An isolated sheet of CuMgCl4 was studied in AM05, where its WF equals 6.75 eV.

An isolated sheet of NbWTe4 (+1% biaxial strain in its plane) was studied in DFT (PBEsol), where its WF equals 5.03 eV.

Within DFT (PBE), an isolated sheet of RhCoS2Br2 (on the lattice of CoCrS2Br2) (remark: doubtful) is found to have a WF of 5.70 eV.

A sheet of HfS2 (on the lattice of TiS2) was studied in DFT (PBEsol), where its WF equals 5.57 eV.